crystal	symmetry	system	method	remark	isotropic ²⁷Al HFCC [MHz]	axial part b of the aluminum-27 hyperfine interaction (A∥ = A$_{iso}$ + 2b) [MHz]
alpha-aluminum(III) oxide	-	yttrium-carbon pair (YAl–CO), charge 0, spin 1, about C1 symmetry, nucleus: Al with 5 O at 1.84 to 2.02 Å and 1 C at 2.10 Å, 2.1 Å from the atom with the most spin	r2SCAN on HSE06 geometries	the isotropic part lacks core polarization	28.3	5.37
wurtzite aluminium nitride	P6$_3$mc, #186	vacancy-germanium pair (VAl–GeAl), charge 0, spin 1, about C1 symmetry, nucleus: Al with 4 N at 1.87 to 1.92 Å, 4.59 Å from the atom with the most spin	DD-PBE0 on HSE06 geometries	the isotropic part lacks core polarization	-13.7	0.45